Relaxed structures from a DFT study of interstitial O near the interface of amorphous SiO2 on amorphous InGaZnO4

They can include metastable forms and reference structures, such as a clean host or a free molecule. Learned potentials proposed many of the starting structures, and made any amorphous part.

A periodic cell (Ga20In20O151Si35Zn20, charge +1, net moment 1 μB), relaxed in r2SCAN:
246
Lattice="11 0 0 0 11 0 0 0 26.3236" pbc="T T T"
O 6.895 4.522 0.002
Si 9.335 10.057 0.116
O 4.738 10.257 0.132
O 7.64 9.946 0.194
O 6.739 1.866 0.399
O 9.793 0.521 0.476
Zn 8.864 2.118 0.536
O 1.551 7.438 0.525
O 4.659 3.719 0.574
Zn 0.452 5.746 0.587
Ga 6.294 0.133 0.739
O 2.148 2.482 0.731
O 2.077 10.396 0.834
In 5.414 5.773 0.922
O 9.544 6.004 0.977
O 6.619 7.471 1.164
O 10.016 9.009 1.183
In 8.621 7.551 1.866
Ga 0.917 8.682 1.896
Zn 3.014 3.845 1.962
O 9.093 3.2 2.123
In 1.895 0.979 2.202
O 1.074 4.692 2.201
O 6.085 10.783 2.515
Zn 4.641 9.353 2.641
O 4.304 5.373 2.671
O 2.736 8.421 2.812
Ga 10.721 3.546 2.854
O 10.974 7.436 3.088
O 6.016 2.798 3.154
O 0.727 10.179 3.192
Zn 7.87 2.418 3.326
O 3.531 10.899 3.318
O 0.468 1.959 3.382
O 3.149 2.499 3.436
O 8.17 8.536 3.647
Zn 3.695 6.964 3.723
Ga 5.554 4.465 3.769
O 7.006 5.602 3.834
Zn 0.801 5.86 3.894
Zn 7.447 10.284 3.86
In 5.046 1.175 4.018
Ga 2.289 9.791 4.128
O 8.58 0.844 4.225
O 5.154 8.224 4.241
O 10.37 4.455 4.489
In 10.654 0.516 4.702
Zn 6.843 7.376 4.791
In 9.958 8.152 4.769
O 2.436 6.112 4.933
Ga 2.534 2.164 5.155
In 8.414 4.905 5.266
O 6.251 10.897 5.324
O 1.746 0.5 5.421
O 4.75 4.549 5.425
O 7.238 3.193 5.576
O 2.7 8.976 5.688
O 8.581 6.905 5.801
O 4.238 1.837 5.907
O 10.363 9.797 5.882
O 0.211 6.931 6.037
Zn 5.091 9.322 5.952
O 1.831 3.527 6.229
In 7.928 1.336 6.31
Zn 10.85 3.559 6.329
Ga 3.142 4.911 6.282
O 10.098 1.764 6.351
Ga 1.949 7.446 6.406
Ga 5.624 3.517 6.736
O 6.195 7.888 6.906
O 9.405 4.682 7.219
In 2.115 10.446 7.26
O 3.178 6.411 7.402
Ga 10.048 6.448 7.424
O 7.985 10.41 7.497
O 6.129 1.835 7.607
O 4.286 10.125 7.575
Ga 4.52 0.959 7.669
O 6.486 4.927 7.696
Zn 10.53 9.346 7.803
O 3.946 3.898 7.878
O 1.445 8.52 8.007
Ga 7.526 8.48 7.987
Zn 5.235 6.574 8.082
O 2.773 1.25 8.225
O 9.257 7.925 8.247
Zn 10.332 1.52 8.373
O 8.456 2.239 8.412
Ga 2.386 3.006 8.511
O 8.914 10.607 8.478
O 0.462 10.908 8.524
Ga 7.92 4.059 8.58
O 0.43 5.994 8.675
O 0.535 3.149 8.78
Ga 6.802 1.531 9.422
In 2.219 6.986 9.382
O 4.289 7.672 9.475
O 6.894 9.013 9.627
O 5.056 0.7 9.698
Ga 10.759 4.597 9.678
In 4.821 9.606 9.81
O 6.632 3.328 9.94
Zn 4.882 4.222 9.859
O 8.93 4.954 9.869
Zn 0.998 9.843 10.208
O 3.181 3.074 10.266
O 6.201 6.024 10.49
O 3.413 5.617 10.57
O 7.659 0.733 10.839
O 2.888 10.169 10.81
In 8.387 9.71 10.916
O 10.323 10.464 10.912
In 3.224 1.182 11.04
O 1.349 8.061 11.042
Ga 7.892 5.856 11.202
O 0.511 5.011 11.316
Ga 4.741 6.753 11.324
O 9.766 2.595 11.421
Zn 2.341 4.294 11.529
O 8.945 7.311 11.639
In 7.731 2.668 11.847
Ga 10.593 1.008 11.914
O 1.311 1.67 11.98
O 4.781 8.539 12.023
O 5.694 2.509 12.343
In 0.121 6.955 12.33
Zn 10.525 3.923 12.644
O 7.64 4.657 12.595
In 2.722 8.961 12.779
O 7.592 9.526 12.832
O 3.61 1.13 13.121
O 4.55 5.754 13.075
O 2.181 6.91 13.37
O 9.925 0.118 13.454
O 2.431 4.216 13.46
Zn 8.501 7.909 13.527
Ga 5.776 9.23 13.53
Si 5.123 1.566 13.57
O 5.943 0.162 13.689
O 10.236 5.57 13.662
O 10.386 8.441 13.662
O 1.36 10.19 13.741
Zn 7.918 0.22 13.823
In 5.967 4.275 13.894
Si 3.103 5.664 13.901
In 1.91 2.108 14.016
O 8.21 2.135 14.022
O 10.844 2.718 14.125
Si 10.829 9.921 14.149
O 6.651 7.773 14.373
O 4.095 9.229 14.513
O 5.13 2.59 14.791
Si 9.463 2.584 14.984
Si 9.76 5.505 15.21
O 8.652 6.694 15.431
O 9.097 4.069 15.537
O 6.354 5.342 15.542
O 3.408 5.68 15.487
Si 6.998 6.774 15.626
O 10.373 10.041 15.714
O 2.095 2.085 15.993
O 0.045 5.731 16.142
Si 4.051 9.723 16.084
O 9.73 1.573 16.212
O 5.389 10.603 16.282
O 2.743 10.576 16.462
O 7.9 10.795 16.451
Si 9.509 0.032 16.656
Si 3.591 5.14 17.016
O 6.623 7.475 17.026
Si 2.467 1.045 17.139
O 4.402 3.767 17.061
O 4.18 8.495 17.112
Si 6.516 0.203 17.251
O 6.317 1.802 17.389
O 2.095 4.965 17.633
Si 0.584 5.537 17.643
Si 4.971 2.552 17.934
Si 5.239 7.539 17.876
O 3.792 1.443 18.003
O 4.452 6.14 17.962
O 1.266 0.945 18.215
O 9.919 10.781 18.186
O 0.578 7.017 18.304
O 10.587 4.567 18.481
O 6.473 10.552 18.734
Si 10.92 0.728 19.052
O 10.07 2.087 19.283
O 5.725 8.1 19.325
O 5.373 3.113 19.408
O 2.613 8.122 19.628
Si 1.166 7.396 19.745
Si 10.343 3.598 19.752
Si 5.87 9.621 19.908
O 3.132 4.014 20.419
O 4.349 9.986 20.352
O 0.279 0.051 20.465
O 0.173 8.412 20.518
O 1.357 6.042 20.598
O 0.663 3.527 20.669
Si 4.713 3.865 20.66
O 9.12 4.142 20.694
O 5.263 5.38 20.867
Si 3.339 8.847 20.89
Si 1.788 4.575 21.089
Si 0.612 9.746 21.341
O 6.734 9.764 21.262
O 2.183 9.606 21.73
O 4.059 7.68 21.776
O 4.974 3.022 22.017
Si 5.016 6.413 22.085
Si 8.835 3.963 22.275
O 6.486 6.957 22.445
O 7.555 3.025 22.527
O 1.941 4.676 22.69
O 10.82 9.84 22.726
Si 6.743 10.359 22.788
O 6.071 0.829 22.859
O 8.909 8.03 22.864
Si 6.117 2.427 22.982
O 10.181 3.416 22.984
O 8.548 5.395 23.057
O 8.319 10.592 23.136
Si 7.861 6.875 23.24
O 4.383 5.556 23.341
Si 9.437 9.472 23.423
Si 2.936 5.029 23.896
O 6.056 9.379 23.858
O 5.789 2.875 24.513
Si 10.588 3.406 24.555
O 2.36 6.309 24.728
O 0.75 2.313 24.809
O 2.983 3.665 24.796
O 7.582 6.916 24.852
O 9.716 9.409 25.008
O 2.833 9.053 25.101
O 3.002 0.886 25.16
O 10.917 4.886 25.179
O 9.138 3.133 25.281
Si 2.254 2.339 25.433
In 8.716 5.232 25.607
In 6.178 8.431 25.634
Si 2.751 7.533 25.713
Si 3.144 10.438 25.927
Si 5.961 3.187 26.086
O 4.307 7.243 26.189

A periodic cell (Ga20In20O151Si35Zn20, charge +1, net moment 1 μB), relaxed in r2SCAN:
246
Lattice="11 0 0 0 11 0 0 0 26.3236" pbc="T T T"
Si 9.349 10.122 0.089
O 4.742 10.299 0.12
O 7.656 10.006 0.167
O 6.744 1.936 0.39
O 9.789 0.589 0.455
Zn 0.515 5.8 0.53
O 1.593 7.5 0.513
Zn 8.868 2.191 0.597
O 4.671 3.807 0.555
Ga 6.303 0.199 0.675
O 2.188 2.53 0.688
O 2.087 10.432 0.795
In 5.469 5.835 0.937
O 9.615 6.048 0.961
O 10.054 9.077 1.147
O 6.72 7.498 1.157
Zn 3.036 3.914 1.917
In 8.728 7.594 1.886
Ga 0.944 8.77 1.858
O 9.071 3.323 2.142
In 1.907 1.044 2.155
O 1.119 4.795 2.179
O 6.085 10.844 2.445
Zn 4.623 9.425 2.527
O 4.329 5.45 2.671
Ga 10.721 3.691 2.817
O 2.751 8.491 2.803
O 6.026 2.901 3.141
O 10.995 7.535 3.095
O 0.746 10.277 3.134
O 0.463 2.079 3.247
O 3.547 10.958 3.276
O 3.174 2.573 3.383
Zn 7.887 2.593 3.434
O 8.262 8.643 3.632
Zn 3.682 7.024 3.714
Zn 7.529 10.403 3.685
Ga 5.566 4.553 3.781
In 5.052 1.258 3.943
O 7.065 5.629 3.852
Zn 0.849 5.961 3.891
O 5.224 8.232 4.088
Ga 2.293 9.872 4.097
O 8.617 0.932 4.163
O 10.404 4.581 4.475
In 10.661 0.692 4.59
Zn 6.948 7.423 4.685
In 10.044 8.277 4.812
O 2.452 6.221 4.977
Ga 2.578 2.285 5.112
O 6.323 0.009 5.172
O 1.737 0.655 5.297
O 4.78 4.638 5.449
In 8.453 4.988 5.351
O 7.316 3.216 5.562
O 2.506 9.111 5.711
Zn 5.416 9.348 5.658
O 8.625 7.021 5.774
O 4.265 1.925 5.859
O 10.545 9.973 5.864
O 0.236 7.088 6.145
O 1.851 3.62 6.192
In 7.932 1.268 6.311
O 10.125 1.884 6.303
Zn 10.87 3.688 6.315
Ga 3.161 4.988 6.302
Ga 1.972 7.561 6.525
Ga 5.667 3.547 6.702
O 6.197 7.984 6.902
O 4.447 10.284 7.068
In 1.621 10.558 7.103
O 9.455 4.831 7.275
O 3.179 6.452 7.457
Ga 10.019 6.666 7.501
O 6.121 1.876 7.558
O 7.974 10.557 7.592
Ga 4.46 1.093 7.67
O 6.506 4.944 7.708
Zn 9.843 9.928 7.723
O 3.946 3.872 7.887
Ga 7.441 8.793 7.978
O 3.954 9.414 7.982
O 2.669 1.193 8.097
Zn 5.317 6.649 8.112
O 1.6 8.677 8.213
O 9.18 8.141 8.269
Zn 10.325 1.739 8.368
O 8.467 2.254 8.394
O 0.19 0.027 8.541
Ga 2.387 2.983 8.494
Ga 7.886 4.046 8.634
O 0.564 3.276 8.735
O 0.392 6.178 8.765
Ga 6.86 1.373 9.308
In 2.288 6.967 9.45
O 5.032 0.594 9.531
Ga 10.757 4.707 9.642
O 4.37 7.576 9.611
O 6.858 8.954 9.725
O 6.621 3.194 9.914
Zn 4.892 4.133 9.882
O 8.922 4.91 9.915
Zn 0.946 9.637 10.022
In 4.851 9.541 10.114
O 3.154 2.967 10.251
O 3.409 5.508 10.601
O 6.204 5.874 10.578
O 7.628 0.589 10.788
O 2.872 10.096 10.888
O 10.336 10.267 10.925
In 8.392 9.551 11
In 3.127 1.105 11.071
O 1.378 7.986 11.118
O 0.483 4.935 11.326
Ga 7.896 5.769 11.275
O 9.711 2.44 11.401
Ga 4.749 6.63 11.389
Zn 2.306 4.2 11.535
O 8.919 7.248 11.703
In 7.671 2.519 11.799
Ga 10.561 0.861 11.869
O 1.249 1.601 11.979
O 4.781 8.449 12.101
O 5.645 2.435 12.337
In 0.136 6.872 12.374
Zn 10.424 3.821 12.584
O 7.681 4.508 12.617
In 2.675 8.898 12.822
O 7.588 9.447 12.924
O 3.559 1.087 13.142
O 4.562 5.66 13.115
O 9.903 0.032 13.449
O 2.188 6.826 13.405
O 2.43 4.134 13.469
Si 5.082 1.498 13.572
Zn 8.51 7.838 13.61
Ga 5.758 9.154 13.605
O 5.899 0.089 13.658
O 10.215 5.478 13.656
O 10.406 8.364 13.707
O 1.349 10.155 13.801
Zn 7.886 0.15 13.887
In 6.006 4.17 13.921
Si 3.105 5.574 13.923
In 1.844 2.042 14.025
O 8.172 2.058 14.043
O 10.802 2.675 14.113
Si 10.815 9.861 14.175
O 6.615 7.689 14.431
O 4.063 9.168 14.554
O 5.141 2.501 14.807
Si 9.433 2.525 14.983
Si 9.753 5.425 15.207
O 8.644 6.62 15.431
O 3.403 5.617 15.509
O 9.07 4.004 15.551
O 6.357 5.247 15.573
Si 6.989 6.683 15.663
O 10.344 9.985 15.736
O 2.098 2.02 15.994
O 0.043 5.667 16.128
Si 4.038 9.671 16.118
O 9.733 1.527 16.215
O 5.372 10.573 16.278
O 7.883 10.767 16.432
O 2.729 10.508 16.52
Si 9.493 10.993 16.667
Si 3.582 5.093 17.039
O 4.383 3.715 17.074
O 6.645 7.373 17.076
O 4.218 8.449 17.143
Si 6.503 0.168 17.245
Si 2.456 0.995 17.156
O 6.304 1.763 17.409
Si 0.576 5.514 17.636
O 2.084 4.934 17.654
Si 5.255 7.476 17.911
O 3.778 1.397 18.025
Si 4.954 2.508 17.953
O 4.447 6.088 17.99
O 1.242 0.919 18.218
O 9.886 10.767 18.205
O 0.57 7.01 18.265
O 10.574 4.563 18.486
O 6.486 10.495 18.717
Si 10.896 0.721 19.056
O 10.061 2.088 19.285
O 5.355 3.084 19.421
O 5.74 8.053 19.355
O 2.606 8.103 19.599
Si 1.149 7.398 19.709
Si 10.342 3.595 19.758
Si 5.875 9.59 19.904
O 4.348 9.965 20.314
O 3.133 4.055 20.421
O 0.264 0.062 20.474
O 0.166 8.429 20.474
O 1.316 6.049 20.573
O 0.666 3.53 20.674
Si 4.711 3.867 20.66
O 9.118 4.144 20.693
O 5.299 5.37 20.86
Si 3.336 8.831 20.856
Si 1.778 4.599 21.084
Si 0.615 9.745 21.32
O 6.724 9.771 21.261
O 4.06 7.668 21.746
O 2.187 9.596 21.696
O 4.952 3.026 22.021
Si 5.037 6.418 22.062
Si 8.831 3.978 22.273
O 6.497 6.981 22.431
O 7.54 3.054 22.524
O 1.94 4.739 22.683
O 10.845 9.831 22.717
O 8.918 8.056 22.844
Si 6.757 10.382 22.778
O 6.078 0.849 22.859
Si 6.108 2.448 22.981
O 10.168 3.421 22.988
O 8.561 5.419 23.038
O 8.339 10.622 23.09
Si 7.876 6.896 23.221
O 4.404 5.571 23.323
Si 9.448 9.498 23.399
Si 2.958 5.055 23.88
O 6.089 9.406 23.864
O 5.782 2.906 24.507
Si 10.597 3.432 24.552
O 3.008 3.678 24.75
O 0.763 2.338 24.788
O 2.415 6.323 24.754
O 7.614 6.943 24.834
O 9.719 9.461 24.985
O 3.015 0.911 25.117
O 10.948 4.92 25.148
O 2.867 9.081 25.067
O 9.164 3.176 25.312
Si 2.272 2.366 25.393
In 8.75 5.276 25.611
In 6.246 8.457 25.636
Si 2.801 7.574 25.71
Si 3.158 10.469 25.889
Si 5.968 3.252 26.07
O 4.356 7.31 26.209
O 6.914 4.578 26.297

A periodic cell (Ga20In20O151Si35Zn20, charge +1, net moment 1 μB), relaxed in r2SCAN:
246
Lattice="11 0 0 0 11 0 0 0 26.3236" pbc="T T T"
Si 9.342 10.084 0.091
O 4.752 10.297 0.082
O 7.649 9.98 0.167
O 9.807 0.551 0.427
O 6.75 1.901 0.402
Zn 8.874 2.141 0.509
O 1.57 7.476 0.514
O 4.666 3.752 0.568
Zn 0.464 5.798 0.553
Ga 6.298 0.161 0.714
O 2.17 2.506 0.721
O 2.082 10.411 0.809
In 5.433 5.809 0.925
O 9.559 6.053 0.974
O 6.642 7.505 1.157
O 10.027 9.054 1.173
Zn 3.045 3.87 1.947
In 8.638 7.6 1.88
Ga 0.941 8.741 1.874
O 9.106 3.245 2.087
In 1.908 1.004 2.181
O 1.099 4.74 2.165
O 6.102 10.822 2.488
O 4.324 5.399 2.672
Zn 4.689 9.389 2.709
Ga 10.734 3.606 2.811
O 2.734 8.459 2.82
O 10.977 7.503 3.079
O 6.026 2.857 3.158
O 0.747 10.245 3.171
O 0.474 2.015 3.328
Zn 7.874 2.453 3.269
O 3.531 10.934 3.283
O 3.171 2.539 3.439
Zn 3.684 6.984 3.701
O 8.186 8.602 3.661
Ga 5.593 4.529 3.787
O 7.042 5.676 3.814
Zn 0.834 5.927 3.827
Zn 7.426 10.345 3.908
In 5.031 1.227 3.99
Ga 2.297 9.837 4.128
O 8.578 0.919 4.247
O 5.149 8.193 4.253
O 10.389 4.546 4.438
In 10.69 0.592 4.662
Zn 6.861 7.437 4.816
In 9.971 8.212 4.771
O 2.417 6.174 4.931
Ga 2.58 2.223 5.17
In 8.449 4.996 5.247
O 6.064 10.83 5.225
O 1.795 0.564 5.41
O 4.789 4.645 5.445
O 7.244 3.316 5.551
O 2.699 9.029 5.697
O 8.592 6.978 5.83
O 10.532 9.852 5.833
O 4.291 1.936 5.929
Zn 5.04 9.288 5.977
O 0.2 7.01 6.081
O 1.876 3.601 6.209
In 8.115 1.611 6.316
O 10.25 1.905 6.3
Zn 10.926 3.722 6.265
Ga 3.158 4.983 6.26
Ga 1.937 7.515 6.428
Ga 5.61 3.534 6.746
O 8.096 10.498 6.708
O 6.181 7.871 6.98
O 9.435 4.732 7.214
In 2.099 10.515 7.27
O 3.152 6.455 7.405
Ga 10.022 6.526 7.453
O 6.206 1.842 7.573
O 4.266 10.132 7.591
Ga 4.584 0.953 7.665
Zn 10.49 9.409 7.738
O 6.511 4.903 7.751
O 3.986 3.977 7.897
O 7.602 10.367 7.952
Zn 5.201 6.515 8.078
O 1.466 8.593 8.061
O 2.822 1.3 8.235
Ga 7.448 8.42 8.165
Zn 10.486 1.646 8.341
O 9.242 8.034 8.278
O 8.579 2.206 8.399
Ga 2.478 3.066 8.549
O 0.378 10.955 8.486
Ga 7.943 4.029 8.614
O 0.395 6.088 8.712
O 0.631 3.236 8.811
Ga 6.905 1.395 9.362
In 2.222 7.021 9.401
O 4.319 7.634 9.493
O 5.113 0.664 9.659
Ga 10.776 4.658 9.678
In 4.822 9.581 9.826
O 6.73 3.203 9.932
O 8.935 4.968 9.875
O 6.867 8.818 9.862
Zn 5 4.162 9.957
Zn 0.985 9.804 10.149
O 3.276 3.086 10.307
O 3.325 5.651 10.613
O 6.139 5.855 10.576
O 7.698 0.619 10.828
O 2.885 10.152 10.762
O 10.305 10.38 10.88
In 3.219 1.16 11.004
O 1.346 8.064 11.086
In 8.392 9.594 11.069
O 0.491 4.988 11.341
Ga 7.87 5.786 11.251
Ga 4.702 6.718 11.344
O 9.741 2.536 11.405
Zn 2.333 4.279 11.546
O 8.895 7.264 11.696
Ga 10.572 0.945 11.865
O 1.29 1.627 11.927
In 7.713 2.546 11.856
O 4.75 8.499 12.051
O 5.669 2.469 12.327
In 0.139 6.918 12.363
Zn 10.462 3.883 12.621
O 7.663 4.556 12.616
In 2.699 8.938 12.779
O 7.604 9.466 12.987
O 3.579 1.091 13.091
O 4.534 5.694 13.092
O 9.907 0.077 13.423
O 2.172 6.875 13.396
Si 5.09 1.519 13.55
O 2.408 4.177 13.479
Zn 8.501 7.822 13.614
Ga 5.752 9.168 13.564
O 5.91 0.117 13.656
O 10.218 5.532 13.667
O 10.391 8.409 13.67
O 1.351 10.183 13.743
In 5.959 4.215 13.893
Si 3.088 5.621 13.918
Zn 7.882 0.167 13.959
In 1.876 2.057 13.984
O 8.189 2.081 14.054
O 10.822 2.686 14.105
Si 10.818 9.9 14.137
O 6.572 7.665 14.388
O 4.067 9.194 14.529
O 5.105 2.532 14.78
Si 9.457 2.551 14.985
Si 9.749 5.465 15.214
O 8.623 6.649 15.422
O 9.095 4.03 15.549
O 3.397 5.656 15.504
O 6.36 5.24 15.569
Si 6.96 6.691 15.639
O 10.357 10.021 15.704
O 2.086 2.029 15.962
O 0.03 5.719 16.142
Si 4.038 9.687 16.096
O 9.745 1.552 16.218
O 5.379 10.576 16.268
O 7.889 10.796 16.405
O 2.729 10.528 16.488
Si 9.506 0.014 16.65
Si 3.572 5.113 17.029
O 6.617 7.396 17.045
Si 2.449 1.011 17.129
O 4.377 3.737 17.062
O 4.195 8.465 17.125
Si 6.504 0.183 17.232
O 6.297 1.777 17.387
O 2.074 4.939 17.64
Si 0.569 5.526 17.643
Si 4.948 2.524 17.936
Si 5.236 7.497 17.894
O 3.77 1.414 17.999
O 4.431 6.108 17.984
O 1.238 0.928 18.197
O 9.888 10.767 18.186
O 0.571 7.011 18.293
O 10.565 4.564 18.478
O 6.492 10.512 18.705
Si 10.898 0.719 19.044
O 10.057 2.082 19.277
O 5.734 8.072 19.334
O 5.353 3.087 19.408
O 2.609 8.119 19.608
Si 10.33 3.592 19.749
Si 1.164 7.393 19.732
Si 5.88 9.604 19.894
O 4.356 9.979 20.32
O 3.124 4.005 20.424
O 0.263 0.047 20.457
O 0.174 8.41 20.506
O 1.356 6.04 20.584
O 0.654 3.527 20.662
Si 4.707 3.856 20.657
O 9.108 4.139 20.687
O 5.26 5.372 20.851
Si 3.34 8.847 20.865
Si 1.78 4.574 21.086
O 6.74 9.777 21.245
Si 0.614 9.744 21.328
O 2.189 9.614 21.703
O 4.057 7.68 21.753
O 4.974 3.023 22.018
Si 5.017 6.415 22.062
Si 8.831 3.975 22.271
O 6.486 6.962 22.418
O 7.556 3.031 22.529
O 1.932 4.691 22.687
O 10.833 9.833 22.719
O 8.907 8.039 22.844
Si 6.754 10.367 22.773
O 6.078 0.835 22.859
Si 6.119 2.434 22.984
O 10.184 3.438 22.974
O 8.543 5.409 23.041
O 8.332 10.603 23.113
Si 7.856 6.886 23.223
O 4.382 5.565 23.322
Si 9.442 9.476 23.407
O 6.074 9.376 23.834
Si 2.937 5.046 23.885
O 5.793 2.887 24.513
Si 10.588 3.446 24.544
O 2.372 6.327 24.723
O 0.748 2.353 24.811
O 2.991 3.684 24.785
O 7.577 6.933 24.834
O 9.717 9.411 24.992
O 2.991 0.907 25.137
O 2.848 9.072 25.076
O 10.916 4.93 25.16
O 9.138 3.178 25.27
Si 2.257 2.363 25.421
In 8.72 5.273 25.613
In 6.188 8.459 25.626
Si 2.769 7.558 25.7
Si 3.152 10.459 25.901
Si 5.968 3.217 26.082
O 4.323 7.268 26.179
O 6.9 4.554 26.319

A periodic cell (Ga20In20O151Si35Zn20, charge +1, net moment 1 μB), relaxed in r2SCAN:
246
Lattice="11 0 0 0 11 0 0 0 26.3236" pbc="T T T"
O 6.921 4.559 0.002
Si 9.366 10.083 0.08
O 4.79 10.307 0.069
O 7.673 9.985 0.183
O 9.846 0.551 0.383
O 6.776 1.907 0.422
Zn 8.913 2.136 0.476
Zn 0.488 5.81 0.544
O 1.597 7.492 0.51
O 4.688 3.759 0.581
Ga 6.323 0.164 0.731
O 2.188 2.51 0.712
O 2.143 10.424 0.812
In 5.452 5.815 0.939
O 9.583 6.062 0.956
O 6.661 7.512 1.154
O 10.056 9.064 1.167
In 8.662 7.611 1.848
Zn 3.058 3.882 1.942
Ga 0.977 8.752 1.871
O 9.142 3.253 2.041
In 1.951 1.015 2.185
O 1.12 4.746 2.154
O 6.104 10.81 2.505
O 4.339 5.424 2.687
Zn 4.668 9.396 2.695
Ga 10.754 3.611 2.802
O 2.784 8.473 2.827
O 0.026 7.502 3.063
O 0.786 10.265 3.13
Zn 7.893 2.461 3.194
O 6.044 2.85 3.164
O 0.507 2.031 3.329
O 3.563 10.944 3.343
O 3.198 2.545 3.421
O 8.209 8.589 3.636
Ga 5.585 4.515 3.799
O 7.035 5.659 3.818
Zn 0.864 5.917 3.818
Zn 3.724 7.012 3.751
Zn 7.481 10.339 3.858
In 5.076 1.222 4.03
Ga 2.294 9.85 4.146
O 8.604 0.926 4.163
O 5.187 8.267 4.301
O 10.381 4.553 4.419
In 10.688 0.6 4.64
In 9.99 8.164 4.75
Zn 6.879 7.428 4.789
O 2.428 6.186 4.935
Ga 2.569 2.222 5.138
In 8.44 4.971 5.254
O 6.285 10.951 5.312
O 1.776 0.57 5.403
O 4.764 4.633 5.448
O 7.21 3.313 5.589
O 2.665 9.025 5.706
O 10.593 9.819 5.748
O 8.582 6.97 5.809
O 4.263 1.904 5.921
Zn 5.163 9.358 6.005
O 0.197 6.982 6.094
In 7.973 1.499 6.241
O 1.84 3.594 6.164
Zn 10.888 3.683 6.244
O 10.15 1.895 6.258
Ga 3.127 4.968 6.265
Ga 1.924 7.515 6.444
Ga 5.591 3.548 6.764
O 6.185 7.871 7.008
O 8.476 10.563 7.124
O 9.418 4.731 7.216
In 2.074 10.502 7.256
O 3.134 6.445 7.414
Ga 10.029 6.511 7.471
O 6.146 1.863 7.599
O 4.272 10.141 7.564
Ga 4.541 0.963 7.683
Zn 10.408 9.454 7.662
O 6.47 4.913 7.781
O 3.932 3.958 7.879
O 7.474 10.349 7.974
Zn 5.166 6.52 8.072
O 1.448 8.594 8.087
Ga 7.441 8.361 8.217
O 2.784 1.278 8.251
Zn 10.407 1.635 8.282
O 9.237 8.021 8.284
O 8.514 2.198 8.374
O 0.336 10.957 8.442
Ga 2.438 3.047 8.558
Ga 7.922 4.017 8.605
O 0.39 6.064 8.727
O 0.591 3.21 8.791
Ga 6.868 1.414 9.371
In 2.212 7.003 9.409
O 4.304 7.634 9.5
O 5.083 0.654 9.68
Ga 10.757 4.629 9.681
In 4.806 9.575 9.846
O 6.704 3.214 9.95
O 8.919 4.954 9.873
O 6.858 8.796 9.899
Zn 4.977 4.174 9.97
Zn 0.96 9.763 10.089
O 3.253 3.074 10.304
O 3.34 5.632 10.612
O 6.139 5.864 10.592
O 7.682 0.616 10.817
O 2.854 10.138 10.755
O 10.303 10.37 10.863
In 3.19 1.146 11.001
O 1.333 8.046 11.088
In 8.389 9.598 11.085
O 0.484 4.969 11.34
Ga 7.868 5.774 11.257
O 9.732 2.526 11.406
Ga 4.7 6.717 11.357
Zn 2.327 4.271 11.551
O 8.896 7.252 11.702
Ga 10.569 0.933 11.852
O 1.279 1.629 11.933
In 7.707 2.54 11.86
O 4.737 8.502 12.053
O 5.666 2.467 12.337
In 0.126 6.906 12.361
Zn 10.461 3.868 12.625
O 7.662 4.547 12.625
In 2.68 8.935 12.771
O 7.597 9.462 12.997
O 3.57 1.084 13.087
O 4.529 5.692 13.099
O 9.895 0.066 13.409
O 2.165 6.868 13.395
O 2.404 4.171 13.482
Si 5.079 1.513 13.551
Zn 8.495 7.816 13.616
Ga 5.741 9.164 13.568
O 5.902 0.112 13.658
O 10.218 5.52 13.67
O 10.387 8.403 13.671
O 1.343 10.184 13.744
In 5.951 4.206 13.897
Si 3.081 5.617 13.922
Zn 7.873 0.162 13.975
In 1.871 2.049 13.989
O 8.183 2.076 14.063
O 10.817 2.679 14.113
Si 10.809 9.897 14.132
O 6.559 7.657 14.387
O 4.056 9.19 14.529
O 5.087 2.524 14.783
Si 9.451 2.549 14.991
Si 9.746 5.461 15.215
O 8.616 6.644 15.416
O 3.392 5.652 15.507
O 9.092 4.028 15.556
O 6.354 5.232 15.571
Si 6.953 6.684 15.637
O 10.35 10.022 15.7
O 2.082 2.026 15.967
O 0.025 5.722 16.144
Si 4.032 9.682 16.095
O 9.741 1.552 16.226
O 5.374 10.57 16.266
O 7.886 10.795 16.397
O 2.725 10.524 16.491
Si 9.502 0.012 16.651
Si 3.569 5.11 17.032
O 6.614 7.389 17.044
Si 2.446 1.007 17.132
O 4.376 3.734 17.07
O 4.193 8.462 17.125
Si 6.501 0.18 17.227
O 6.294 1.774 17.383
O 2.071 4.934 17.642
Si 0.567 5.525 17.643
Si 4.947 2.519 17.939
Si 5.234 7.494 17.894
O 3.769 1.41 18.002
O 4.427 6.106 17.987
O 1.236 0.921 18.201
O 9.884 10.763 18.187
O 0.574 7.009 18.295
O 10.562 4.562 18.476
O 6.498 10.509 18.699
Si 10.895 0.714 19.046
O 10.058 2.079 19.281
O 5.736 8.072 19.332
O 5.358 3.076 19.412
O 2.616 8.123 19.603
Si 10.333 3.591 19.747
Si 1.175 7.391 19.731
Si 5.886 9.604 19.89
O 4.364 9.983 20.317
O 3.132 3.988 20.435
O 0.258 0.04 20.458
O 0.185 8.403 20.511
O 1.377 6.037 20.58
O 0.659 3.53 20.657
Si 4.717 3.849 20.662
O 9.111 4.139 20.685
O 5.262 5.37 20.843
Si 3.348 8.851 20.86
Si 1.789 4.57 21.087
O 6.749 9.779 21.239
Si 0.622 9.74 21.329
O 4.067 7.683 21.746
O 2.198 9.618 21.698
O 4.995 3.028 22.028
Si 5.026 6.416 22.052
Si 8.844 3.974 22.27
O 6.497 6.958 22.405
O 7.576 3.024 22.538
O 1.94 4.694 22.689
O 10.848 9.825 22.724
O 8.915 8.034 22.828
Si 6.769 10.367 22.768
O 6.092 0.834 22.863
Si 6.138 2.432 22.993
O 10.208 3.448 22.961
O 8.552 5.406 23.042
O 8.348 10.601 23.104
Si 7.863 6.885 23.215
O 4.394 5.57 23.315
Si 9.451 9.467 23.399
O 6.095 9.371 23.827
Si 2.95 5.054 23.882
O 5.816 2.88 24.527
Si 10.614 3.455 24.53
O 2.39 6.339 24.719
O 0.773 2.361 24.797
O 3.014 3.696 24.786
O 7.587 6.935 24.827
O 9.713 9.386 24.986
O 3.021 0.918 25.125
O 2.882 9.083 25.069
O 9.159 3.185 25.247
O 10.94 4.936 25.153
Si 2.279 2.37 25.414
In 8.738 5.274 25.601
In 6.205 8.464 25.623
Si 2.795 7.569 25.694
Si 3.19 10.472 25.89
Si 5.99 3.221 26.094
O 4.346 7.272 26.177
